Formula	Symmetry	System	Functional	Result	expt.
Nb-W compound Nb3W5	P4/mmm	spin-unpolarized	DFT (r2SCAN)	mass density 15.00 g/cm³; atomisation energy per atom 7.45 eV per atom; density of states at the Fermi energy 0.504 per eV per atom	-
BiIr2O7	P21/c	-	r²SCAN+rVV10	mass density 10.07 g/cm³; energy relative to competing phases 71 meV/atom; atomisation energy per atom 4.66 eV per atom; density of states at the Fermi energy 0.40 per eV per atom	-
CrSi2	Fddd	-	DFT (r2SCAN)	mass density 5.18 g/cm³; atomisation energy per atom 4.48 eV per atom	CrSi2 (C40, P6222): density 4910 kg/m³
WS4 (tungsten sulfide)	Ama2	-	r²SCAN+rVV10	mass density 3.53 g/cm³; energy relative to competing phases 463 meV/atom; atomisation energy per atom 4.23 eV per atom	-
Ag2TaSbO6	R-3	-	DFT (r2SCAN)	mass density 8.54 g/cm³; energy relative to competing phases 28 meV/atom; atomisation energy per atom 4.99 eV per atom	-
Cr2InAs3 (chromium indium arsenide)	P2_12_12	-	r²SCAN+rVV10	mass density 6.06 g/cm³; energy relative to competing phases 95 meV/atom; atomisation energy per atom 3.52 eV per atom; density of states at the Fermi energy 0.21 per eV per atom	-
Mn-Ga compound MnGa	P2_1	-	DFT (r2SCAN)	mass density 6.95 g/cm³; atomisation energy per atom 3.17 eV per atom; density of states at the Fermi energy 0.544 per eV per atom	-
MgSc2SiO6	Pbcm	no spin	r²SCAN+U	mass density 3.62 g/cm³	-
Sc5C2 (scandium carbide)	R-3m	-	DFT (r2SCAN)	mass density 3.07 g/cm³; energy relative to competing phases 106 meV/atom; atomisation energy per atom 5.44 eV per atom; density of states at the Fermi energy 0.68 per eV per atom	-
Fe12ThO20 (iron thorium oxide)	F23	-	DFT (r2SCAN)	mass density 4.25 g/cm³; energy relative to competing phases 177 meV/atom; atomisation energy per atom 5.34 eV per atom	-
YRhSb (yttrium rhodium antimonide)	P-62m	-	DFT (r2SCAN)	mass density 8.26 g/cm³; energy relative to competing phases 50 meV/atom; atomisation energy per atom 5.10 eV per atom; density of states at the Fermi energy 0.54 per eV per atom	-
CuHfO3	P-1	-	DFT (r2SCAN)	mass density 8.64 g/cm³; energy relative to competing phases 61 meV/atom; atomisation energy per atom 6.28 eV per atom	-
CN2S2Cl2	P2_1/m	-	r²SCAN+rVV10	mass density 2.26 g/cm³; energy relative to competing phases 226 meV/atom; atomisation energy per atom 3.65 eV per atom	-
GaCrMoTe4 (gallium chromium molybdenum telluride)	P3	-	r²SCAN+rVV10	mass density 6.41 g/cm³; energy relative to competing phases 81 meV/atom; atomisation energy per atom 3.56 eV per atom; density of states at the Fermi energy 0.18 per eV per atom	-
Ag2HfIrO5	Cmc21	-	DFT (r2SCAN)	mass density 9.47 g/cm³; energy relative to competing phases 73 meV/atom; atomisation energy per atom 5.27 eV per atom; density of states at the Fermi energy 0.07 per eV per atom	-
Mg5SiP2	R-3m	-	DFT (r2SCAN)	mass density 2.19 g/cm³; energy relative to competing phases 54 meV/atom; atomisation energy per atom 3.04 eV per atom	-
Co2BPSe6	P2_1/m	-	r²SCAN+rVV10	mass density 5.51 g/cm³; energy relative to competing phases -17 meV/atom; atomisation energy per atom 3.94 eV per atom	-
HfTi2Nb5Se12 (hafnium titanium niobium selenide)	P321	-	r²SCAN+rVV10	mass density 6.80 g/cm³; energy relative to competing phases 13 meV/atom; atomisation energy per atom 5.35 eV per atom; density of states at the Fermi energy 0.28 per eV per atom	-
PtAu2MoO6 (platinum gold molybdenum oxide)	Cmc2_1	-	DFT (r2SCAN)	mass density 9.97 g/cm³; energy relative to competing phases 94 meV/atom; atomisation energy per atom 4.47 eV per atom	-
Ti-Nb-Al compound TiNb2Al	R-3m	-	DFT (r2SCAN)	mass density 6.31 g/cm³; atomisation energy per atom 5.48 eV per atom; density of states at the Fermi energy 0.889 per eV per atom	-
MoAgAsS	P6_3mc	-	DFT (r2SCAN)	mass density 6.83 g/cm³; energy relative to competing phases 61 meV/atom; atomisation energy per atom 3.99 eV per atom	-
double perovskite Ca2ScSbO6	-	-	DFT (r2SCAN)	mass density 4.68 g/cm³; energy relative to competing phases -54 meV/atom; atomisation energy per atom 5.74 eV per atom	-
Al3C2N	P6_3mc	-	DFT (r2SCAN)	mass density 3.08 g/cm³; energy relative to competing phases 400 meV/atom; atomisation energy per atom 5.40 eV per atom	-
Pr2RuO5 (praseodymium ruthenium oxide)	P4/n	-	DFT (r2SCAN)	mass density 6.76 g/cm³	-
Ba3CaGeN4	P2_12_12_1	-	DFT (r2SCAN)	mass density 5.17 g/cm³; energy relative to competing phases 0 meV/atom; atomisation energy per atom 4.25 eV per atom	-
Al5BiP4 (aluminum bismuth phosphide)	Pmm2	-	r²SCAN+rVV10	mass density 3.64 g/cm³; energy relative to competing phases 45 meV/atom; atomisation energy per atom 4.08 eV per atom; density of states at the Fermi energy 0.09 per eV per atom	-
Hf3Te (hafnium telluride)	C2/m	spin-unpolarized	DFT (r2SCAN)	mass density 10.09 g/cm³; atomisation energy per atom 5.60 eV per atom; density of states at the Fermi energy 0.861 per eV per atom	-
BaAl2ZrO6	P-1	-	DFT (r2SCAN)	mass density 4.45 g/cm³; energy relative to competing phases 32 meV/atom; atomisation energy per atom 6.62 eV per atom	-
TlNi2Te2	I4/mmm	-	DFT (r2SCAN)	mass density 8.22 g/cm³; energy relative to competing phases 47 meV/atom; atomisation energy per atom 3.37 eV per atom; density of states at the Fermi energy 0.53 per eV per atom	-
Ti3Ta2N4 (titanium tantalum nitride)	P-3m1	-	DFT (r2SCAN)	mass density 9.61 g/cm³; atomisation energy per atom 7.07 eV per atom; density of states at the Fermi energy 0.459 per eV per atom	-
Ba3O2(O2)	C2/m	-	DFT (r2SCAN)	mass density 5.84 g/cm³; energy relative to competing phases 11 meV/atom; atomisation energy per atom 4.96 eV per atom	-
NiGaTe2 (nickel gallium telluride)	Pc	-	r²SCAN+rVV10	mass density 6.65 g/cm³; energy relative to competing phases 77 meV/atom; atomisation energy per atom 3.50 eV per atom; density of states at the Fermi energy 0.18 per eV per atom	-